With r2SCAN+U and HSE06, we obtain for Ca2CrO3(PO4) (Cm) an εs of 9.

With r2SCAN meta-GGA, we obtain for Ba2HfZrO6 (Fm-3m) an εs of 45.

With PBEsol+U, we obtain for EuHgSnS4 (Ama2) an εs of 14.

With r2SCAN meta-GGA, we obtain for BaCa2Y6O12 (P-6) an εs of 22.

With r2SCAN and r2SCAN+rVV10, we obtain for BiSb3Te6 (Cm) an εs of 122.

Calculations on GaAl2Sb3 (Cc) with r2SCAN and r2SCAN+rVV10 yield an εs of 13.

With r2SCAN meta-GGA, we obtain for Y6TeO12 (R-3) an εs of 14.

With r2SCAN meta-GGA, we obtain for ScOF (P21/c) an εs of 12.

Calculations on benitoite-type BaTiSi3O9 with r2SCAN meta-GGA yield an εs of 10.

Calculations on SrAlSi5O2N7 (P1) with r2SCAN meta-GGA yield an εs of 12.

With r2SCAN+U and HSE06, we obtain for Sr2V3O9 (Cc) an εs of 13.

Calculations on AuIrS2 (R-3m) with r2SCAN meta-GGA yield an εs of 11.